Within DFT-r2SCAN, LaPdAl₂ (space group Cmcm) is found to have a Pd quadrupolar coupling magnitude of 50.7 MHz, a highest Pd NQR frequency of 13.4 MHz, a main component Vzz of the EFG tensor at Al of 2.14 ×10²¹ V/m², an asymmetry parameter η of the Al EFG tensor of 0.22, an Al quadrupolar coupling magnitude of 7.58 MHz and a highest Al NQR frequency of 2.25 MHz.
Within DFT-r2SCAN, BaBiO₃ (space group Pm3̄m) is found to have a Ba 5p orbital occupancy per atom of 5.9, a Ba 5p-band center vs. EF (occupied states) of -12.98 eV, a Bi 6s orbital occupancy per atom of 1.3, a Bi 6s-band center vs. EF (occupied states) of -9.01 eV, a Bi 6p orbital occupancy per atom of 1.2 and a Bi 6p-band center vs. EF (occupied states) of -5.34 eV.
CeU₂O₆ (space group P3̄m1) was studied in r2SCAN+U, where its ΔHf equals -3.7 eV atom⁻¹.
Within DFT-r2SCAN, LaCuZn₂ (space group Cmcm) is found to have a ΔHf of -0.3 eV atom⁻¹.
HfPdAs₂ (space group P4/nmm) was studied in DFT-r2SCAN, where its DOS at EF equals 0.60 per eV per atom.
Sc₆Ge₂TeS₃ (space group C2/m) was studied in DFT-r2SCAN, where its Drude plasma frequency equals 3.28 eV, its root-mean-square Fermi velocity equals 5.27 ×10⁵ m/s, its electrical resistivity times electron MFP equals 25.2 ×10⁻¹⁶ Ω m², its minimum unscreened plasma frequency equals 2.58 eV, its largest principal plasma frequency equals 3.59 eV and its ρ0λ along the best axis equals 20.1 ×10⁻¹⁶ Ω m².
Rh₃Se₈ (space group R3̄) was studied in DFT-r2SCAN, where its unscreened Drude plasma frequency ħω_p equals 2.36 eV, its unscreened plasma energy (minimum over polarisation directions) equals 1.07 eV, its energy of the lowest-lying plasmon equals 21.64 eV, its solar absorptance of an opaque sample equals 56 %, its visible transmittance T_vis at a film thickness of 10 nm equals 22 % and its bandwidth of hyperbolic dispersion equals 0.23 eV.
Ti₃RhAl₂N (space group Fd3̄m) was studied in DFT-r2SCAN, where its mean net atomic charge of Ti from Bader analysis equals 1.31 e, its mean net atomic charge of Rh from Bader analysis equals -3.82 e, its mean net atomic charge of Al from Bader analysis equals 0.89 e and its mean net atomic charge of N from Bader analysis equals -1.91 e.
Within DFT-r2SCAN, Ba₂In₆Ge₃ (space group P6̄2m) is found to have a Ba 5p orbital occupancy per atom of 6.0, a Ba 5p-band center vs. EF (occupied states) of -14.21 eV, an In 5s orbital occupancy per atom of 1.2, an In 5s-band center vs. EF (occupied states) of -5.37 eV, an In 5p orbital occupancy per atom of 1.9 and an In 5p-band center vs. EF (occupied states) of -3.75 eV.
Within r2SCAN+rVV10 shifted to the HSE06 gap, VS₂ (space group P6̄m2) is found to have a zero-frequency electronic refractive index of 3.57, an ε_inf of 12.8, a RI at 589 nm of 3.35, a birefringence Δn at long wavelengths of 0.835, a birefringence at 589 nm of 0.845 and an energy at which direct absorption first reaches 1 per micrometre of 0.95 eV.
CaSn(PO₄)₂ (space group C2/c) was studied in DFT-HSE06, where its computed band gap Eg equals 5.6 eV.
Within DFT-r2SCAN, CuGa₅ (space group I4/mcm) is found to have a bandwidth of hyperbolic dispersion of 0.00 eV and an average interband ε₂ between 800 and 2500 nm of 100.